Calculated properties

Formula; Case; Functional; Remark; Fermi contact term for ¹¹⁵In [MHz]; ¹¹⁵In hyperfine interaction along the principal axis of weakest coupling [MHz]; Intermediate-magnitude principal value of the ¹¹⁵In hyperfine tensor [MHz]; ¹¹⁵In A-tensor principal value (largest by absolute value) [MHz]
a-InGaZnO₄ at a low density of 4.75 g/cm³; "In atom (neighbours O at 2.10, 2.11 and 2.19 Å; nearest metal Ga at 3.35 Å; 2.1 Å from the defect) with the most spin in its sphere at an O vacancy holding one H (charge 0; as H on metal; the missing O was bonded to 2 In and 1 Zn; nearest metals In at 2.1 Å, Zn at 2.2 Å, In at 2.4 Å, Ga at 3.1 Å and Ga at 3.8 Å)"; HSE06 on r²SCAN geometries; "not checked against measurements; a learned potential made the glass; it may ionize in a larger cell; this method's Ga and In couplings were 30 to 70% too small in two measured radicals; the isotropic part lacks core polarization; this form is never the stable one in HSE06"; 7205; 7122; 7127; 7367